{"formula": "amorphous gallium-zinc oxide (5:1 Ga:Zn)", "case": "O atom (bonded to 3 Ga and 1 Zn at 1.90 to 2.13 Å), pristine structure from quench run 7", "xc": "LAK on r²SCAN geometries", "remark": "such values missed their lab check; a learned potential made the glass; the sign means little, as η is near 1", "quadrupole coupling C_Q of ¹⁷O [MHz]": 2.15}
{"formula": "amorphous indium-gallium oxide (1:2 In:Ga)", "case": "O atom (bonded to 2 Ga at 1.79 to 1.80 Å), pristine structure from quench run 8", "xc": "r²SCAN with semicore states", "remark": "such values missed their lab check; a learned potential made the glass; the sign means little, as η is near 1", "quadrupole coupling C_Q of ¹⁷O [MHz]": 4.69}
{"formula": "amorphous gallium-zinc oxide (1:2 Ga:Zn)", "case": "O atom (bonded to 3 Ga at 1.87 to 1.91 Å), pristine structure from quench run 3", "xc": "LAK on r²SCAN geometries", "remark": "such values missed their lab check; a learned potential made the glass", "quadrupole coupling C_Q of ¹⁷O [MHz]": 5.38}
{"formula": "amorphous In-Ga-Zn-O (In:Ga:Zn = 3:2:1)", "case": "O atom (bonded to 2 In and 2 Zn; 3.30 Å from the defect) at interstitial H (charge -1; as a hydroxyl; nearest metals In at 2.6 Å, Zn at 2.6 Å, In at 2.7 Å, Ga at 2.8 Å and Ga at 3.0 Å)", "xc": "HSE06 on r²SCAN geometries", "remark": "such values missed their lab check; a learned potential made the glass; it may ionize in a larger cell; metals trap two of the electrons, and in HSE06 such forms are almost never as stable as charge +1", "quadrupole coupling C_Q of ¹⁷O [MHz]": 3.21}
{"formula": "amorphous Ga-Zn oxide (Ga:Zn = 2:1)", "case": "O atom (bonded to 2 Ga and 1 Zn; 1.60 Å from the defect) at interstitial H (charge +1; as a hydroxyl; nearest metals Ga at 2.3 Å, Zn at 2.4 Å, Ga at 2.5 Å, Ga at 2.5 Å and Zn at 2.6 Å)", "xc": "r2SCAN", "remark": "such values missed their lab check; a learned potential made the glass; the sign means little, as η is near 1", "quadrupole coupling C_Q of ¹⁷O [MHz]": -3.80, "field-gradient asymmetry η": 0.95}
{"formula": "amorphous indium-zinc oxide (1:1 In:Zn)", "case": "O atom (bonded to 2 In and 2 Zn; 2.86 Å from the defect) at interstitial H (charge -1; as H on metal; nearest metals In at 1.8 Å, Zn at 2.6 Å, In at 3.1 Å, Zn at 3.1 Å and Zn at 3.1 Å)", "xc": "HSE06 on r²SCAN geometries", "remark": "such values missed their lab check; a learned potential made the glass; usually not the lowest form at this charge", "quadrupole coupling C_Q of ¹⁷O [MHz]": -2.92}
{"formula": "amorphous indium-zinc oxide (2:1 In:Zn)", "case": "O atom (bonded to 3 In and 1 Zn; 3.43 Å from the defect) at an O vacancy holding two H (charge 0; as two H on metals; the missing O was bonded to 4 In; nearest metals In at 2.1 Å, In at 2.3 Å, In at 2.4 Å, In at 2.8 Å and Zn at 3.7 Å)", "xc": "HSE06 on r²SCAN geometries", "remark": "such values missed their lab check; a learned potential made the glass", "quadrupole coupling C_Q of ¹⁷O [MHz]": 3.12}
{"formula": "amorphous In-Ga-Zn-O (In:Ga:Zn = 2:3:1)", "case": "O atom (bonded to 1 In and 2 Ga at 1.82 to 2.25 Å), pristine structure from quench run 3", "xc": "LAK on r²SCAN geometries", "remark": "such values missed their lab check; a learned potential made the glass", "quadrupole coupling C_Q of ¹⁷O [MHz]": 5.15}
{"formula": "amorphous In-Ga-Zn-O (In:Ga:Zn = 5:1:3)", "case": "O atom (bonded to 2 In and 2 Zn; 3.09 Å from the defect) at an O vacancy holding one H (charge +1; as H on metal; the missing O was bonded to 1 In, 1 Ga and 1 Zn; nearest metals Ga at 1.7 Å, Zn at 1.8 Å, In at 2.3 Å, Zn at 3.4 Å and In at 3.5 Å)", "xc": "HSE06 on r²SCAN geometries", "remark": "such values missed their lab check; a learned potential made the glass", "quadrupole coupling C_Q of ¹⁷O [MHz]": 1.36}
{"formula": "amorphous In-Ga-Zn-O (In:Ga:Zn = 2:1:3)", "case": "O atom (bonded to 1 In, 1 Ga and 1 Zn at 1.93 to 2.13 Å), pristine structure from quench run 3", "xc": "r²SCAN with semicore states", "remark": "such values missed their lab check; a learned potential made the glass", "quadrupole coupling C_Q of ¹⁷O [MHz]": -2.89}
{"formula": "amorphous indium-zinc oxide (1:2 In:Zn)", "case": "O atom (bonded to 2 In and 3 Zn at 2.00 to 2.49 Å), pristine structure from quench run 3", "xc": "LAK on r²SCAN geometries", "remark": "such values missed their lab check; a learned potential made the glass", "quadrupole coupling C_Q of ¹⁷O [MHz]": 2.97}
{"formula": "amorphous indium-gallium oxide (2:1 In:Ga)", "case": "O atom (bonded to 3 In and 1 Ga; 3.61 Å from the defect) at interstitial H (charge +1; as a hydroxyl; nearest metals Ga at 2.4 Å, In at 2.6 Å, Ga at 2.9 Å, In at 2.9 Å and In at 3.1 Å)", "xc": "HSE06 on r²SCAN geometries", "remark": "such values missed their lab check; a learned potential made the glass", "quadrupole coupling C_Q of ¹⁷O [MHz]": 2.79}